HSE06 predicts that a (110) film of Rh4Pt5 (about 12 Å thick ({100} on the underlying cubic axes), with Pd for the outermost Pt) has a DOS near EF (about ±0.2 eV) of 1.133 states/eV per atom.
HSE06 predicts that the (110) surface of tetragonal Mg2AuSn intermetallic in P4/mmm, No. 123 (film thickness 6.9 Å) (remark: doubtful) has a DOS near EF (about ±0.2 eV) of 0.403 states/eV per atom.
PBEsol predicts that the (11-20) surface of Ti4SnN2O in P-6m2 (6.1 Å film) has a DOS near EF (about ±0.2 eV) of 0.730 states/eV per atom.
SOGGA gives the (001) surface of orthorhombic LaPd2Au intermetallic in Pmma, No. 51 (film thickness 20.5 Å) a DOS near EF (about ±0.2 eV) of 0.402 states/eV per atom.
WC predicts that the (110) surface of monoclinic La3Pt2Cu4 intermetallic in C2/m, No. 12 (film thickness 7.9 Å) has a DOS near EF (about ±0.2 eV) of 0.623 states/eV per atom.
PBEsol predicts that the (010) surface of orthorhombic Y2PdCuAl4 intermetallic in Amm2, No. 38 (film thickness 6.4 Å) has a DOS near EF (about ±0.2 eV) of 0.781 states/eV per atom.
HSE06 predicts that the (100) surface of VPd5Au2 in I4/mmm (9.8 Å film) has a DOS near EF (about ±0.2 eV) of 0.286 states/eV per atom, a spin polarization near the Fermi level of 24.74 % and a maximum local spin moment of 1.969 Bohr magnetons.
r2SCAN gives the (110) surface of tetragonal Mg3IrAu2 intermetallic in P4/mmm, No. 123 (film thickness 4.4 Å) a DOS near EF (about ±0.2 eV) of 0.573 states/eV per atom.
rMS-RPBEl predicts that the (110) surface of tetragonal Mg2ZrRh intermetallic in P4mm, No. 99 (film thickness 4.6 Å) has a DOS near EF (about ±0.2 eV) of 0.771 states/eV per atom.
r2SCAN gives tetragonal CaPd2PAs in I4mm, No. 107 a DOS near EF (about ±0.2 eV) of 0.365 states/eV per atom.
MS-PBEl predicts that hexagonal CaMg3 intermetallic in P63/mmc, No. 194 has a DOS near EF (about ±0.2 eV) of 0.570 states/eV per atom.
mBEEF predicts that the (100) surface of orthorhombic tantalum nickel phosphide (TaNiP) in Pnma, No. 62 (film thickness 12.1 Å) has a DOS near EF (about ±0.2 eV) of 0.553 states/eV per atom.
r²SCAN+rVV10 predicts that the (110) surface of cubic radium yttrium molybdenum oxide (Ra2YMoO6) in Fm-3m, No. 225 (film thickness 8.9 Å) has a DOS near EF (about ±0.2 eV) of 0.510 states/eV per atom.
PBEsol predicts that the (001) surface of tetragonal RhCo intermetallic in I41/amd, No. 141 (film thickness 12.9 Å) has a DOS near EF (about ±0.2 eV) of 1.710 states/eV per atom, a spin polarization near the Fermi level of -16.28 % and a maximum local spin moment of 1.807 Bohr magnetons.
r2SCAN predicts that the (11-20) surface of trigonal gold indium antimonide (Au4In3Sb3) in P3m1, No. 156 (film thickness 4.6 Å) has a DOS near EF (about ±0.2 eV) of 0.463 states/eV per atom.
r2SCAN gives the (100) surface of tetragonal CaGa3Al intermetallic in I4mm, No. 107 (film thickness 6.5 Å) a DOS near EF (about ±0.2 eV) of 0.458 states/eV per atom.
PBEsol predicts that the (110) surface of CaMgLa2 in P4mm (13.0 Å film) has a DOS near EF (about ±0.2 eV) of 1.288 states/eV per atom.
LDA predicts that tetragonal AuHf intermetallic in P4/nmm, No. 129 has a DOS near EF (about ±0.2 eV) of 0.504 states/eV per atom and a Fermi velocity averaged over the Fermi surface of 5.041 10⁵ m/s.
r²SCAN+SOC predicts that tetragonal barium gold gallium germanide (BaAu2GaGe) in P4/nmm, No. 129 has a DOS near EF (about ±0.2 eV) of 0.425 states/eV per atom.
PBEsol predicts that the (110) surface of monoclinic BaLa8Ir4 intermetallic in C2/m, No. 12 (film thickness 8.2 Å) has a DOS near EF (about ±0.2 eV) of 0.912 states/eV per atom.
optB88-vdW gives tetragonal LaSc2In3 intermetallic in P4/mmm, No. 123 a DOS near EF (about ±0.2 eV) of 0.638 states/eV per atom.
r2SCAN gives the (100) surface of TiPt5 in Cmmm (5.8 Å film) a DOS near EF (about ±0.2 eV) of 0.684 states/eV per atom.
r2SCAN predicts that the (110) surface of tetragonal Pd5Ag4Zn intermetallic in P4/mmm, No. 123 (film thickness 4.0 Å) has a DOS near EF (about ±0.2 eV) of 0.475 states/eV per atom.
PBEsol predicts that a (100) film of TiFePt2 (about 8 Å thick ({110} on the underlying tetragonal axes), with Mn for the outermost Fe) (remark: doubtful) has a DOS near EF (about ±0.2 eV) of 0.785 states/eV per atom, a spin polarization near the Fermi level of -32.22 % and a maximum local spin moment of 4.064 Bohr magnetons.
r2SCAN gives the (100) surface of tetragonal BaNiGa3 intermetallic in I4mm, No. 107 (film thickness 8.8 Å) (remark: doubtful) a DOS near EF (about ±0.2 eV) of 0.579 states/eV per atom.
OFR2 gives a (001) thin film of In6GaBi2 intermetallic (~8 Å thick, indexed on the ordered crystal's axes, outermost In replaced by Hg) (remark: doubtful) a DOS near EF (about ±0.2 eV) of 0.496 states/eV per atom.
BEEF-vdW gives the (001) surface of monoclinic Ir2Ni8Zn intermetallic in C2/m, No. 12 (film thickness 10.9 Å) a DOS near EF (about ±0.2 eV) of 1.274 states/eV per atom, a spin polarization near the Fermi level of -40.10 % and a maximum local spin moment of 1.066 Bohr magnetons.
HSE12s predicts that tetragonal Fe5CoNi4 intermetallic in P4/mmm, No. 123 has a DOS near EF (about ±0.2 eV) of 0.437 states/eV per atom, a spin polarization near the Fermi level of -51.14 % and a maximum local spin moment of 3.506 Bohr magnetons.
LDA predicts that the (100) surface of YZnRhGe2 in I-4m2 (6.0 Å film) (remark: doubtful) has a DOS near EF (about ±0.2 eV) of 0.576 states/eV per atom.
r2SCAN predicts that a (100) film of WMoCr (about 9 Å thick (on the ordered crystal's own axes)) has a DOS near EF (about ±0.2 eV) of 0.856 states/eV per atom.
r²SCAN+D3(BJ) gives a sheet of VSb3Se8 in R-3m (1 layer) a DOS near EF (about ±0.2 eV) of 0.271 states/eV per atom and a maximum local spin moment of 1.809 Bohr magnetons.
r²SCAN+SOC gives the (10-10) surface of hexagonal hafnium zirconium gold antimonide (Hf3Zr3AuSb2) in P-62m, No. 189 (film thickness 6.7 Å) a DOS near EF (about ±0.2 eV) of 1.266 states/eV per atom.